DFT results

When the reaction Al(CH3)3Cl* → Al(CH3)3* + Cl* on Ru(0001) is calculated with harmonic transition-state theory on rev-vdW-DF2 (remark: this method missed its lab check on barriers; the barrier may be far too high, as the path may not begin at the reactant's lowest pose; further bonds break past the saddle), the base-10 logarithm of the per-site reverse rate constant in s⁻¹ at 300 °C and unit coverages is 2.5. We ran transition-state theory on r2SCAN+rVV10 on MoO2Cl2 adsorbed on a full inhibitor layer of (dimethylamino)trimethylsilane (bound by SiMe3(NMe2) + H* → SiC3H9* + C2H7N; 3.4 per nm²), less one molecule per cell, on Si(100)-(2×1), with one OH and one H on each dimer, and every OH on the same side of the row (1.18 nm² cell, gas at 10 Pa) (remark: not checked against measurements; with estimated vibrations) and found that its log₁₀ of the equilibrium fractional surface coverage of the undissociated molecule at 400 °C, reactions excluded is -7.9. When Al on Hf's site next to a vacancy of O in monoclinic HfO2 in P21/c (charge 0, spin 1/2, on the O site with 3 Hf at a mean 2.08 Å, about C1 symmetry, nucleus: Hf with 6 O at 2.03 to 2.22 Å, with the most spin) is calculated with HSE06 hybrid DFT, the N↑ − N↓ in the atom's Voronoi cell is 0.323 electrons, the atomic s spin population ρ$_{s}$ (PAW sphere) is 0.006 electrons, the l = 1 component of the spin population in the atom's PAW sphere is 0.009 electrons and the d-orbital spin population in the atom's PAW sphere is 0.139 electrons. When a Fe-for-Ga substitution in GaInO$_{4}$Zn in R3m, #160 (1 × 10²⁰ neutral defects per cm³, each with 5 unpaired electrons, ordered configuration, averaged over crystal directions) is calculated with PBEsol (partly with r2SCAN force constants) + T-matrix and Boltzmann transport (remark: the same calculation in r2SCAN missed its lab check; leaves out scattering by the defect's spin or reorientation; the real, disordered material conducts heat much less well; probably a little high, from the phonon mesh), the lattice thermal conductivity reduction at 300 K is 0.82 % and the excess thermal resistivity at 300 K is 0.36 m K/kW. When the ligand transfer F* + SiCl2(CH3)2 → Cl* + SiFCl(CH3)2, which hands Cl to a top Ga atom (originally bonded to 3 F and 2 O) on fluorinated β-Ga$_{2}$O$_{3}$ (010) surface with an F coverage of 11.6 nm⁻² (1.37 nm² surface cell) is calculated with r2SCAN+rVV10 (remark: the ligand ends on another atom; the surface is metastable, as it has a lower form), the Cl-Ga distance in the product between the atoms that were meant to bond is 3.57 Å. When water attack facilitated by H$_{3}$PO$_{4}$(aq) on the SiN_x model cluster Si(NH$_{2}$)$_{2}$(OH)-N(SiH$_{3}$)$_{2}$ with rupture of the Si–N bond (3 additional explicit water molecules, 1 M etchant, associative mechanism) is calculated with ωB97M-V/C-PCM//B3LYP-D4 (remark: this method missed its lab check; the change with temperature is unreliable; probably overstates the barrier, as another protonated group would leave first; ωB97M-V's Si-N barriers are far below those from measured etch rates), the log10 of the per-bond transition state theory rate in s⁻¹ at 80 °C in 1 M etchant is 3.2 and the log10 of the per-bond transition state theory rate in s⁻¹ at 160 °C in 1 M etchant is 5.0. We ran HSE06 hybrid DFT on a Ru-for-Si substitution in zincblende Si$_{0.5}$Ge$_{0.5}$ in F$\bar{4}$3m, #216 (alloy with ordered site occupancies, energetically preferred defect structure taken separately for each charge) (remark: the same atoms are lower as another defect; not checked against measurements) and found that its lowest principal value of the force dipole tensor at defect charge q = -1, Fermi level at the top of the valence band (positive when it dilates the crystal) is -3.0 eV, its elastic dipole P$_{mid}$ (intermediate eigenvalue, positive for outward expansion of the crystal), charge -1, E$_{F}$ = VBM is -2.4 eV and its largest principal value of the elastic dipole tensor in charge state -1 with the Fermi level at the VBM (positive for lattice expansion) is 5.0 eV. When NF$_{3}$ adsorbed on Si-CH$_{3}$-terminated a-SiO$_{2}$ (4.1 Si-CH$_{3}$ nm⁻²) (coverage 0.69 per nm², reacted: split into CH3NF2 (with CH3 from the surface, unbound) and F (on Si), 1 F-N bond opened) is calculated with HSE06-D3//r2SCAN+rVV10 (remark: not checked against measurements; one small patch, and a learned potential made the glass; other products may be lower), the energy of reactive adsorption from the gas phase, negative for exothermic adsorption is -3.37 eV. We ran DFT (PBEsol) on perovskite SrHfO3 with 1 Mg for Hf and 1 O vacancy in 8 formula units (lowest arrangement found, stress-free, space group P1, pseudocubic axes a ≤ b ≤ c) (remark: the same calculation in r2SCAN+rVV10 missed its lab check) and found that its frequency of the a-polarised soft phonon is 243 cm-1, its b-axis soft-mode frequency is 191 cm-1, its soft-mode frequency (E ∥ c) is 208 cm-1, its soft-mode fraction of the ionic dielectric constant along a is 0.11, its soft-mode fraction of the ionic dielectric constant along b is 0.14 and its soft-mode fraction of the ionic dielectric tensor component ε$_{ion}$,cc is 0.14. When the gas-phase reaction Rh(MeCp)(chd) + NH3 → Rh(NH2)(chd) + MeCpH (chd: 1,3-cyclohexadiene) is calculated with transition-state theory on ωB97M-V//PBE0-D3(BJ) (remark: not checked against measurements; the saddle lies below the separated products; the barrier from the reactants' complex may be much higher), the base-10 logarithm of the per-molecule reaction rate in s⁻¹ at 200 °C and p(co-reactant) = 100 Pa is -16.8, the base-10 logarithm of the per-molecule reaction rate in s⁻¹ at 300 °C and p(co-reactant) = 100 Pa is -13.5 and the base-10 logarithm of the per-molecule reaction rate in s⁻¹ at 400 °C and p(co-reactant) = 100 Pa is -11.1. When Mo(NH$_{3}$)Br$_{2}$* → Mo(HBr)(NH$_{2}$)Br* on the Mo/N-terminated β-Mo$_{2}$N(001) surface is calculated with RPBE//rev-vdW-DF2 (remark: this method puts whole depositions too far uphill), the ΔE$_{rxn}$ (species adsorbed separately) is 1.41 eV. When the ligand transfer O* + BBr3 → O-BBr2* + Br*, which hands Br to a top Mo atom (originally bonded to 6 O) on unmodified α-MoO$_{3}$(010) surface (1.29 nm² surface cell) is calculated with r2SCAN+rVV10 (remark: the slab may be too thin), the ZPE correction to the reaction energy (separated reactants → product) is 0.03 eV. We ran r2SCAN ΔSCF on an O atom (neighbours Zn at 1.94 Å (which has 4 O), Zn at 2.05 Å (5 O), In at 2.09 Å (5 O), In at 2.24 Å (5 O); 2.53 Å from the defect) at interstitial H (charge -1; as H on metal; nearest metals Zn at 1.6 Å, Zn at 1.8 Å, In at 2.2 Å, Zn at 2.6 Å and Zn at 3.4 Å) in indium zinc oxide (amorphous, 1 In per 3 Zn) (remark: not checked against measurements; a learned potential made the glass; usually not the lowest form at this charge; includes a lasting rearrangement of the glass; without the cell's charged background, about 0.2 eV higher per unit of positive charge) and found that its ΔE$_{B}$(O 1s) with respect to the pristine-film O average is 0.10 eV. When MoO2Cl2 adsorbed on a full inhibitor layer of methanethiol (bound by MeSH + OH* → CH3S* + H2O; 4.5 per nm²) on amorphous Al2O3 with 7.2 OH per nm² (1.11 nm² cell, gas at 10 Pa) is calculated with transition-state theory on HSE06-D3(BJ)//r2SCAN+rVV10 (remark: not checked against measurements; one patch of a glass that a learned potential made; the slab has a lower form; with estimated vibrations), the log₁₀ of the equilibrium fractional surface coverage of the undissociated molecule at 400 °C, reactions excluded is -3.7. We ran rev-vdW-DF2 on CH$_{3}$I on Si-terminated Mo$_{3}$Si(110) and found that its smallest bond length between I of the adsorbate and Mo of the surface is 2.88 Å, its r(C–H) within the adsorbate is 1.09 Å and its r(C–I) within the adsorbate is 2.18 Å. We ran r2SCAN+rVV10 on the reaction RuCpEt(CO)2 → C9H9O2Ru* + H* (by C-H scission; RuCpEt(CO)2 = dicarbonyl(cyclopentadienyl)(ethyl)ruthenium) on bare Mo(110) surface (1.12 nm² supercell) and found that its C–H separation at the saddle point for the bond that breaks is 1.38 Å, its lower limit of the transition-state imaginary frequency is 603 cm-1 and its zero-point energy correction to the transition-state energy relative to the separated reactants is -0.28 eV. We ran r2SCAN-D4//PBE0-D3(BJ) on the gas-phase reaction Hf(MeCp)(NEt2)3 → Hf(MeCp)(NEt2)2 + NEt2 (remark: not checked against measurements) and found that its bond strength as the dissociation enthalpy at T = 298 K is 341.1 kJ mol⁻¹. When CH3CH adsorbed on Mo/Si-terminated tetragonal MoSi2(110) is calculated with optB88-vdW//rev-vdW-DF2 (remark: the same calculation in rev-vdW-DF2 missed its lab check), the reaction energy of formation from gaseous CH$_{4}$ and gaseous H$_{2}$ is 1.20 eV. We ran r2SCAN with semicore states on an O atom (bonded to 1 In, 1 Ga and 1 Zn at 1.81 to 2.10 Å) in a-In–Ga–Zn–O with cation ratio In:Ga:Zn = 1:3:2 (quenched, defect-free, sample ID 5) (remark: such values missed their lab check; a learned potential made the glass) and found that its NQCC C_Q for ¹⁷O is 4.39 MHz. We ran RPBE on r2SCAN geometries on slip by [010] on (001) in NiSi in Pnma, #62 (cut between planes with d = 0.93 Å, axes chosen so that c > a > b) (remark: not checked against measurements) and found that its unstable stacking energy, atoms relaxed only perpendicular to the fault plane is 1704 mJ/m². When a Sn-for-Mg substitution in MgO (q = +2, no scattering by free electrons or holes) is calculated with HSE06 (partly with r2SCAN force constants) + T-matrix and Boltzmann transport (remark: the same calculation in r2SCAN missed its lab check on dopants that give free carriers; the defect's scattering is probably a little low), the defect density threshold for 10% suppression of κ$_{ph}$ at T = 300 K is 2.2e+19 per cm³ and the defect density threshold for 50% suppression of κ$_{ph}$ at T = 300 K is 3.2e+20 per cm³. When a bilayer of H-MoSTe (Te-Mo-S from the bottom) on MoSe2 sliding from AbA BaB to AbA CbC stacking (sites labeled bottom to top, uppercase for anions and lowercase for cations, strained to the same lattice parameter) is calculated with r2SCAN+rVV10 (remark: not checked against measurements), the lattice parameter is 3.325 Å, the biaxial strain ε applied to the MoSe$_{2}$ layer is 0.69 %, the biaxial strain of the H-MoSTe (Te-Mo-S from the bottom) layer is -0.73 %, the magnitude of the electrostatic potential step across a lone H-MoSTe layer on this lattice is 1.536 V, the change in the vacuum-to-vacuum electric potential difference, top minus bottom is 20.4 mV and the switchable out-of-plane polarization P_2D (half the absolute change in dipole per area) is 0.090 pC/m. When a surface Al atom (bonded to 6 Ni and 2 Al, and to N of the adsorbate; 0.3 Å above the adsorbate-free surface's top heavy atom) beside intact adsorbed HNEt2 on pristine NiAl (110) facet (at a coverage of 1.08/nm²) is calculated with RPBE ΔSCF on r2SCAN+rVV10 geometries (remark: its lab check passed, but had no case like this), the XPS chemical shift of Al 2p3/2 from the substrate component is 0.30 eV. We ran r2SCAN ΔSCF on r2SCAN+rVV10 geometries on an N atom (bonded to 2 C and Hf; one of 2 alike) of intact adsorbed Hf(NMe2)4 on pristine Al(111) (at a coverage of 0.91/nm²) (remark: not checked against measurements) and found that its initial-state contribution to ΔE$_{B}$(N 1s), referred to the vacuum level by adding the adsorbate-free slab's work function, relative to the N site with one Hf and 2 C neighbors in Hf[N(CH3)2]4(g) is 1.40 eV.